Computed values

compound; symmetry; case; theory; remark; quadrupole coupling eQVzz/h of ⁷⁵As [MHz]
zinc-blende GaAs; F-43m; Ga on As's site next to a vacancy of As, charge 0, spin 1/2, about C1 symmetry, nucleus: As with 4 Ga at 2.45 to 2.47 Å, 4.21 Å from the atom with the most spin; r²SCAN on HSE06 geometries; the sign means little, as η is near 1; 14.9